formula	space group	system	method	remark	result
RuOF adsorbed on Ru(0001) precovered with 5.9 N per nm²	-	1.02 nm² cell	r²SCAN+rVV10//rev-vdW-DF2	the same calculation in rev-vdW-DF2 missed its lab check on clean surfaces; may be bound too weakly, as this method favours another spin	adsorbate binding energy (negative = attractive) -4.29 eV; adsorption energy relative to that on the clean surface (positive = destabilized) 1.00 eV
pair of neutral Cu and Ta atoms in vacuum	-	lowest electronic state found, relative to the separated-atom limit	scalar-relativistic r²SCAN	not checked against measurements; lacks spin-orbit coupling, which matters here	interaction potential at an internuclear distance of 1 Å 142.6 eV; interaction potential at an internuclear distance of 1.1 Å 86.53 eV; interaction potential at an internuclear distance of 1.2 Å 52.66 eV; interaction potential at an internuclear distance of 1.3 Å 32.07 eV; interaction potential at an internuclear distance of 1.4 Å 19.50 eV; interaction potential at an internuclear distance of 1.5 Å 11.52 eV
Co substituting for Si at the coincidence interface of B20 CoSi(001) with Ru(0001)	-	area per antisite 0.96 nm², commensurate at 5:15 surface cells, twist angle of 11.6°, in-plane strains of 2.5% and -1.4% in Ru	r²SCAN	this method missed its lab check; an idealized interface, with no sites tried inside the Ru; the host has moments that may be an artifact; the interface was relaxed in a higher electronic state; the conductor would break within itself first	Rice-Wang change in the work of separation per antisite atom, antisite on the Ru fracture surface (negative if embrittling) 1.93 eV; change in the work of separation per area (antisite atom on the Ru fracture surface) 0.32 J/m²
a-InGaZnO4 (cooling rate 270 K/ps)	-	O atom (bonded to 1 In, 1 Ga and 1 Zn at 1.82 to 2.06 Å), defect-free quenched configuration #5	r²SCAN	such values missed their lab check; a learned potential made the glass	¹⁷O C_Q 6.23 MHz; quadrupolar asymmetry parameter η_Q 0.51
wurtzite zinc monoxide	P6_3mc, No. 186	Co interstitial migration, path: the lowest for long-range travel within one plane, charge +2	r²SCAN	a doubtful electronic state; not checked against measurements	diffusion energy barrier 0.62 eV
pair of neutral Ca and Ir atoms in vacuum	-	lowest electronic state found, relative to the separated-atom limit	scalar-relativistic r²SCAN	not checked against measurements; lacks spin-orbit coupling, which matters here	interaction potential at an internuclear distance of 1.6 Å 3.421 eV; interaction potential at an internuclear distance of 1.8 Å -1.050 eV; interaction potential at an internuclear distance of 2 Å -2.505 eV
O(2×1)/Mo(110) with threefold-hollow adsorption at θ_O = 0.5	-	surface Mo atom (bonded to 2 O and 10 Mo, and to O of the adsorbate; 1.1 Å below the adsorbate-free surface's top heavy atom) beside intact adsorbed acetylacetone (enol), at a coverage of 0.89/nm²	r²SCAN on r²SCAN+rVV10 geometries	at best metastable, as a reacted form is lower	Mo Bader charge (ground state) 0.73 e; Bader charge of Mo with the core hole (hole charge included) 0.28 e
amorphous Si3N4 with surface densities of 4.3 NH2 and 4.3 NH per nm²	-	reaction Mo(CO)6 → MoC6O6(NH2)* (in which the surface's Si-N bond parts, with what it took from the surface in brackets) at a full inhibitor layer of butanoic acid (bound by nPrCOOH + NH2* → C4H7O2* + NH3; 4.3 per nm²), surface cell area 1.16 nm²	optB88-vdW//r²SCAN+rVV10	not checked against measurements; its edge-sharing tetrahedra may be unusually reactive; one patch of a glass that a learned potential made; the slab has a lower form	reaction energy from the separated reactants to the adsorbed products 0.58 eV